crystal & space group & case & theory & remark & result & lab value \\
\hline
α-quartz SiO₂ & P3₂21, No. 154 & -3.6% uniaxial strain along [0001], other dimensions held & BKS (force field) & - & energy difference ΔE with respect to the unstrained lattice 6.236 meV per atom; σ (uniaxial, tension positive) -4.588 GPa & - \\
CdIn₂SnSb₄ & Cm, No. 8 & -0.75% biaxial strain in the (001) plane & GGA-PBEsol & doubtful & DOS within ~0.2 eV of EF 0.049 states/eV per atom & - \\
Mo₂TaNbO₈ & Cmm2, No. 35 & -4.5% biaxial strain in the (001) plane & DFT-LDA & doubtful & energy difference ΔE with respect to the unstrained lattice 52.99 meV per atom & - \\
gamma-InSe & R3m, No. 160 & at 3 GPa & PET-OMAD-S+D3(BJ) (machine-learned potential) & - & lowest optical-branch frequency at the BZ center (negative for an imaginary mode) 39.36 cm^-1 & - \\
In₂PSb & R3m, No. 160 & - & PBE+D3 & doubtful & DOS within ~0.2 eV of EF 0.059 states/eV per atom & - \\
Pb₂SSe & Imma, No. 74 & - & PET-OMAD-S (machine-learned potential) & - & polycrystalline transverse sound velocity 1.721 km/s; θD from the mean sound velocity 190.5 K & - \\
YGa₃N₄ & Cmmm, No. 65 & on the lattice of YSc3N4 & DFT-LDA & doubtful & DOS within ~0.2 eV of EF 0.133 states/eV per atom & - \\
MgCo₄S₆ & R3̄, No. 148 & - & GGA-PBEsol & - & mean atomic volume 13.4 Å^3/atom & - \\
cubic ZrN & - & -2.4% uniaxial strain along [110] & GGA-PBEsol & without LO-TO splitting & highest phonon wavenumber at q = 0 (without LO–TO splitting) 518 cm^-1 & - \\
ZnTiO₃ & Pm3̄m, No. 221 & - & GGA-PBEsol & - & mean atomic volume 11.0 Å^3/atom & - \\
ScMo2Cr & P2/m & - & GGA-PBE & - & DOS within ~0.2 eV of EF 1.099 states/eV per atom; mean magnitude of the group velocity on the Fermi surface 3.393 10⁵ m/s; G_VRH 55.92 GPa; Hill-averaged Young's modulus 151.9 GPa; νH 0.358; longitudinal wave velocity of the polycrystalline aggregate 5.769 km/s & - \\
MgZnO₂ & P3m1, No. 156 & - & r2SCAN meta-GGA & - & calculated energy gap 2.33 eV & Mg0.5Zn0.5O (alloy): band gap = 4.5 eV (film, metastable solid solution) \\
Ag₄CuNiSn₂ & Pm, No. 6 & - & r2SCAN meta-GGA & - & DOS within ~0.2 eV of EF 0.378 states/eV per atom & - \\
MgAl₂SnO₆ & R32, No. 155 & at 12 GPa & r2SCAN meta-GGA & - & mean atomic volume 9.0 Å^3/atom & - \\
WZ InP & - & - & GGA-PBE & - & C33 120.2 GPa; C44 25.94 GPa; νH 0.278; hardness (Vickers, empirical estimate) 4.692 GPa; longitudinal wave velocity of the polycrystalline aggregate 4.695 km/s; polycrystalline transverse sound velocity 2.605 km/s & InP (F-43m): microindentation hardness = 4.1 GPa, longitudinal speed of sound = 5.13 km/s; InP (zincblende, F-43m): Poisson's ratio = 0.369 (single crystal, 300 K, stress and transverse strain within {111} plane, from measured elastic constants, ultrasonic wave velocities), transverse speed of sound = 3.1 km/s (300 K) \\
W₄S₅Se₃ & Cm, No. 8 & Cm order with 25% unlike pairs & PBE+D3(BJ) & - & calculated energy gap 0.79 eV & - \\
PbGa₂O₄ & Ama2, No. 40 & - & GGA-PBE & doubtful & directional harmonic mean hole mass ⟨1/mh*⟩⁻¹ 2.273 m0 & - \\
MoSeTe & - & two-dimensional (2D) nanosheet & DFT-LDA & doubtful & EA 4.23 eV & - \\
MgCuBi & F4̄3m, No. 216 & on the lattice of MgNiBi & GGA-PBEsol & - & ⟨dNN⟩ 2.673 Å; mean Cu-site bond distance (CN = 8) 2.673 Å & - \\
NiAl₇ & I4/mmm, No. 139 & +3.6% biaxial strain in the (001) plane & r2SCAN meta-GGA & - & DOS within ~0.2 eV of EF 0.320 states/eV per atom; average in-plane normal stress (+ tensile, − compressive) 7.445 GPa & - \\
PtSe₂ & Pa3̄, No. 205 & - & PBE+D3(BJ) & - & bulk modulus B 124 GPa & - \\
NbWCN & P3m1, No. 156 & +1.5% biaxial strain in the (0001) plane & GGA-PBE & - & lattice strain Δd/d0 of the (0001) planes -0.523 % & - \\
Pb₂SnZrO₆ & P4/mmm, No. 123 & - & r2SCAN meta-GGA & - & mean atomic volume 14.0 Å^3/atom & - \\
BaPbSn₂O₆ & P4/mmm, No. 123 & - & GGA-PBEsol & without LO-TO splitting & highest phonon wavenumber at q = 0 (without LO–TO splitting) 717 cm^-1 & - \\